| formula | space group | case | theory | result |
|---|---|---|---|---|
| Ca3TaO6 | R-3 | neutral O vacancy (site 1 of 2), 40-atom host supercell, chemical potentials taken from the elemental phases | r2SCAN | defect formation energy -0.58 eV |
| Hf2Ir2Co2ZnIn | P-4m2 | - | PBEsol | volume 15.0 Å³/atom |